Computed values

As2Eu3Li3Sb (#189) | PBE | enthalpy of formation -1.03 eV atom⁻¹
V3SbH (Ama2) | r²SCAN | enthalpy of formation -0.25 eV atom⁻¹